Q: What does DFT (PBE) give for NaKHCl (No. 119) (remark: doubtful: it includes the strain energy of another functional's geometry)?
A: The energy of mixing from NaKCl2 and NaKH2 in the P4/mmm structure is 28.82 meV/atom.